Computed values

crystal & space group & case & theory & result \\
\hline
calcium tin telluride (CaSn$_3$Te$_4$) & #160 & - & HSE06 & computed minimum vertical gap between the valence and conduction bands 0.42 eV \\
thallium tin telluride (Tl$_2$SnTe$_5$) & #140 & - & HSE06 & computed minimum vertical gap between the valence and conduction bands 0.31 eV \\
Ba2HfTa2O6(BO3)2 & R-3 & - & r²SCANh & computed minimum vertical gap between the valence and conduction bands 5.72 eV; computed band gap with SOC 5.49 eV; ρ 6.44 g/cm3; E$_{hull}$ (compound itself excluded from the hull) 7 meV per atom \\
Be2PN3 & Cmc21 & - & r²SCAN+rVV10 & computed minimum vertical gap between the valence and conduction bands 5.66 eV \\
Lu2Sn2O7 & Fd-3m & - & HSE06 & computed minimum vertical gap between the valence and conduction bands 4.46 eV; ρ 8.50 g/cm3; E$_{hull}$ (compound itself excluded from the hull) -21 meV per atom \\
bismuth indium telluride (BiInTe) & #62 & - & HSE06 & computed minimum vertical gap between the valence and conduction bands 0.89 eV \\
HgCd2ZnSe4 & P-42m & - & HSE06 & computed minimum vertical gap between the valence and conduction bands 1.18 eV \\
barium beryllium iodide (BaBeI$_4$) & #62 & - & HSE06 & computed minimum vertical gap between the valence and conduction bands 4.60 eV; computed band gap with SOC 4.35 eV \\
magnesium platinum oxide (Mg$_2$Pt$_3$O$_8$) & #186 & - & HSE06 & computed minimum vertical gap between the valence and conduction bands 2.99 eV; computed band gap with SOC 3.05 eV; ρ 8.60 g/cm3; E$_{hull}$ (compound itself excluded from the hull) 16 meV per atom \\
MgB$_2$Se$_4$ & #82 & - & HSE06 & computed minimum vertical gap between the valence and conduction bands 3.41 eV \\
ordered Mg$_{0.5}$Zn$_{0.5}$Se & #160 & - & HSE06 & computed minimum vertical gap between the valence and conduction bands 2.67 eV \\
NbNOF$_6$ & #146 & - & HSE06 & computed minimum vertical gap between the valence and conduction bands 4.69 eV \\
(NO)(PF$_6$) & #2 & - & HSE06 & computed minimum vertical gap between the valence and conduction bands 4.86 eV \\
magnesium cadmium zinc telluride (Mg$_3$CdZn$_2$Te$_6$) & #8 & - & HSE06 & computed minimum vertical gap between the valence and conduction bands 2.28 eV; computed band gap with SOC 2.00 eV \\
Cs$_4$ZnSnSb$_2$Te$_2$ & #49 & - & HSE06 & computed minimum vertical gap between the valence and conduction bands 1.44 eV; computed band gap with SOC 1.37 eV; ρ 4.39 g/cm3; E$_{hull}$ (compound itself excluded from the hull) 4 meV per atom \\
PdGeO4 & Cmmm & - & HSE06 & computed minimum vertical gap between the valence and conduction bands 0.83 eV \\
lithium scandium nickel silicide (LiScNiSi) & #216 & - & r2SCAN & computed minimum vertical gap between the valence and conduction bands 1.17 eV \\
beryllium zinc phosphide (BeZnP$_4$) & #20 & - & r²SCANh & computed minimum vertical gap between the valence and conduction bands 2.20 eV; ρ 3.05 g/cm3 \\
BaCu$_2$SiTe$_4$ & #9 & - & HSE06 & computed minimum vertical gap between the valence and conduction bands 1.35 eV \\
AlS & P63/mmc & - & HSE06 & computed minimum vertical gap between the valence and conduction bands 3.26 eV \\
Ag3SbS4 & Pnma & no spin & r²SCAN+rVV10 & computed minimum vertical gap between the valence and conduction bands 0.52 eV \\
potassium selenide (K$_2$Se$_5$) & #63 & - & HSE06 & computed minimum vertical gap between the valence and conduction bands 1.20 eV; computed band gap with SOC 1.13 eV \\
beryllium gallium oxide (BeGa$_2$O$_4$) & #62 & - & HSE06 & computed minimum vertical gap between the valence and conduction bands 4.75 eV; computed band gap with SOC 4.75 eV \\
wolframite-type GaTaO$_4$ & - & - & HSE06 & computed minimum vertical gap between the valence and conduction bands 5.41 eV; ρ 8.22 g/cm3; E$_{hull}$ (compound itself excluded from the hull) 9 meV per atom \\